Calculated properties

Q: What does GGA-PBE give for Hf3W3Ga2 (R32) (+1.5% biaxial strain in the (0001) plane, other dimensions held)?
A: The average nearest-neighbor distance is 2.705 Å, the shortest center-to-vertex distance in the Ga coordination polyhedron is 2.884 Å and the maximum first-shell Ga–neighbour separation r<sub>max</sub> is 3.057 Å.